Computed values

Formula  Symmetry  System  Method  Remark  Result  experimental value
PbSi3Ge4  P3m1  -  GFN1-xTB (tight binding)  -  volume per atom 25.5 Å³/atom  -
Na3As-type Na3Sb  -  (0001) biaxial strain, ε = +0.75%  WC  -  calculated smallest valence-to-conduction band gap at the same k-point 0.427 eV  Na3Sb (hexagonal, P63/mmc): band gap = 1.1 eV (n-type photocathode)
TiNb2N3  C2/m, monoclinic  C2/m-ordered  PBE  -  N(E) within ~0.4 eV of E_F 0.439 states/eV per atom  -
GaBAs2  R3m  on the lattice of GaBP2  revPBE  doubtful: the gap is so narrow that the bands may be crossed or inverted  calculated smallest valence-to-conduction band gap at the same k-point 0.631 eV  -
Hf3SnO8  Amm2  -  PBEsol  -  conduction-band effective mass 0.52 m₀  -
cubic perovskite PbVO3  -  -  PBE  -  N(E) within ~0.2 eV of E_F 0.394 states/eV per atom; spin polarization ratio near the Fermi energy 34.56 %; largest local spin magnetic moment μ_spin 0.630 μB  -
LiSrGaP2  I-4m2, tetragonal  [110] axis strained uniaxially by +1%  PBEsol  -  volume per atom 19.3 Å³/atom  -
1T-HfS2  P-3m1, trigonal  [1-100] axis strained uniaxially by +2%  PBE+D3(BJ)  -  volume per atom 21.9 Å³/atom  -
Zn3CS  P3m1, trigonal  -  PBEsol  -  volume per atom 13.8 Å³/atom  -
SbB3N4  P-6m2, hexagonal  -  LDA  -  N(E) within ~0.2 eV of E_F 0.297 states/eV per atom  -
TaS2  -  two-dimensional (2D) nanosheet, biaxially strained in plane by +2%  PBE  -  work function φ 5.98 eV  -
In5GaTe2Se4  P3m1, trigonal  -  PET-OMat-S+D3(BJ) (machine-learned potential)  -  volume per atom 30.3 Å³/atom  -